We ran rev-vdW-DF2 on a neutral Rh-site vacancy in RhPdSrGe2 [P4/nmm, #129] (30-atom host supercell) and found that its average DOS within approximately ±0.4 eV of the Fermi level is 0.499 states/eV per atom.
When the (001) surface of KTiPSe5 [C2/m] (13.1 Å film) is calculated with HISS, the theoretical lowest direct bandgap is 2.343 eV.
We ran DFT-HSE06 on W substituting for Ta in TiTa2Ru6Al3 [P-3m1] (25% W) and found that its average DOS within approximately ±0.4 eV of the Fermi level is 0.230 states/eV per atom.
We ran r²SCAN+D3(BJ)-ATM on a neutral Ga-site vacancy in GaTi5Si2 [I4/mcm, #140] (relative to the pure elements, supercell of 32 atoms) (remark: doubtful: it includes the strain energy of another functional's geometry) and found that its defect formation energy is 4.04 eV.
We ran DFT-r2SCAN on Al4GaPAs4 [Cm, #8] and found that its unit-cell parameter a is 6.898 Å, its b-axis length is 19.92 Å and its lattice parameter c is 3.983 Å.
We ran r²SCAN+rVV10 on Cu2Fe4ZrHf3 [P1, #1] and found that its average DOS within approximately ±0.4 eV of the Fermi level is 0.952 states/eV per atom and its formation energy referenced to the C2/c phases of Zr2Fe2Cu and Hf2Fe2Cu is 0.764 meV/atom.
We ran DFT-PBEsol on Te-site P (site 2 of 4) in Cd5STe4 [Cm, #8] (1 of 12 replaced) and found that its ΔE_sub is 1.33 eV.
We ran PET-OMat-S (machine-learned potential) on Al10Pt4NbTa [Cmmm, #65] and found that its mean atomic volume is 15.5 Å^3/atom.
We ran DFT-PBEsol on N-site Se (site 2 of 8) in Mo4W3HfN8 [Pm, #6] (1 of 16 replaced) and found that its ΔE_sub is 4.08 eV.
We ran DFT-PBEsol on a (10-10) slab of CoMn5 [P-62m, #189] (d_slab = 11.1 Å) (remark: doubtful) and found that its E_vac − EF is 3.88 eV.
We ran r²SCAN+D3(BJ) on the (001) surface of Y3Zn2Si4 [C2/m] (15.7 Å film) and found that its average DOS within approximately ±0.2 eV of the Fermi level is 0.327 states/eV per atom.
When Pt substituting for Ta (site 1 of 2) in 4Hb-TaS2 [P63/mmc] (1 in 12) is calculated with N12 (remark: doubtful: it includes the strain energy of another functional's geometry), the ΔE_sub is 3.13 eV.
We ran DFT-r2SCAN on a (11-20) slab of SnPb4S4Te [R3m, #160] (d_slab = 6.3 Å) (remark: doubtful: the cells may differ in a second way, such as a distortion that only some of them made, so their differences needn't come from the stated change) and found that its E_vac − E_CBM is 3.83 eV.
When Hf4ScN4 [I4/m, #87] is calculated with OFR2 (remark: doubtful: it includes the strain energy of another functional's geometry), the enthalpy of formation is -1.84 eV per atom.
When Hg-site Cu in GaHg2AgTe4 [I-42m, #121] (1 of 8 replaced) is calculated with DFT-PBEsol, the ΔE_sub is 0.39 eV.
We ran DFT-PBEsol on Al substituting for Mn in BaSrMnO4 [I4mm] (1 in 4) (remark: doubtful: the moment doesn't fit the electron count, so bands are partly filled on this k-mesh) and found that its total magnetic moment per cell is 2.166 μB and its largest local magnetic moment (spin contribution) is 2.339 μB.
When TaNbMoMn [F-43m] is calculated with DFT-PBEsol (remark: without LO-TO splitting), the maximum zone-center phonon frequency (no LO-TO splitting) is 243 cm^-1.
When the (100) surface of AuAl [Pnma] (9.3 Å film) is calculated with DFT-PBEsol, the surface energy per unit area is 1.33 J/m2.
When a neutral Lu-site vacancy in lutetium phosphate (LuPO4) [I4_1/a, #88] (24-atom host supercell) is calculated with SOGGA11 (remark: doubtful: the moment doesn't fit the electron count, so bands are partly filled on this k-mesh), the theoretical largest eigenvalue gap in the neighborhood of the Fermi level is 6.274 eV and the theoretical ε(lowest unoccupied) − ε(highest occupied) is 0.000 eV. When undoped LuPO4 (I41/amd) is measured, the band gap is 8.3 eV.
We ran DFT-HSE06 on Nb-site Co in A15 Nb3Si [Pm-3n, #223] (1 of 24 replaced) and found that its ΔE_sub is 0.63 eV.
We ran DFT-r2SCAN on La3Pd4 [P21/m] and found that its average DOS within approximately ±0.4 eV of the Fermi level is 0.595 states/eV per atom.
When a (110) slab of ZnAu2Sc [Fm-3m, #225] (d_slab = 4.6 Å) is calculated with DFT-r2SCAN, the E_vac − EF is 4.14 eV.
When a neutral Ga-site vacancy (site 2 of 3) in Ga4Zn3PdBa2 [P-4m2, #115] (30-atom host supercell) is calculated with DFT-r2SCAN, the average outward displacement of the defect's nearest neighbors is 0.056 Å and the maximum atomic displacement in the host lattice is 0.278 Å.
When VNb2HfN4 [P3m1, #156] is calculated with WC, the average DOS within approximately ±0.4 eV of the Fermi level is 0.322 states/eV per atom.
When Y2MgF8 [C2/m, #12] is calculated with DFT-PBEsol, the theoretical VBM–CBM gap is 7.30 eV.
When a neutral Ga interstitial in Ga3Al4P2As5 [R3m] (56-atom cell) is calculated with DFT-HSE06, the theoretical largest eigenvalue gap in the neighborhood of the Fermi level is 1.102 eV and the theoretical ε(lowest unoccupied) − ε(highest occupied) is 0.000 eV.
We ran HSEsol on Sr-site Ti in tetragonal strontium hafnate [I4/mcm, #140] (1 of 8 replaced) and found that its theoretical largest eigenvalue gap in the neighborhood of the Fermi level is 2.740 eV, its theoretical ε(lowest unoccupied) − ε(highest occupied) is 2.413 eV, its total magnetic moment per cell is 2 μB and its largest local magnetic moment (spin contribution) is 1.660 μB. When undoped SrHfO3 (cubic perovskite, Pm-3m) is measured, the band gap is 6.1 eV.
When In-site Mg in InAg5 [R3m, #160] (1 of 4 replaced) is calculated with DFT-PBEsol (remark: doubtful), the average DOS within approximately ±0.4 eV of the Fermi level is 0.266 states/eV per atom.
When a (11-20) slab of diiron silicide (Fe2Si) [P-3m1, #164] (d_slab = 7.8 Å) is calculated with SOGGA, the net magnetic moment μ is 0.91 μB per atom.
We ran DFT-r2SCAN on vanadium-site Ta in VSr2N3 [C2/c, #15] (1 of 4 replaced) and found that its ΔE_sub is 0.15 eV.
We ran OFR2 on Nb-site W in Ir3Nb [Pm-3m, #221] (1 of 8 replaced) and found that its ΔE_sub is 1.29 eV.
When a (010) slab of Ni2Nb2GeSi [Pmc2_1, #26] (d_slab = 7.1 Å) is calculated with DFT-PBEsol, the surface energy per unit area is 2.55 J/m2.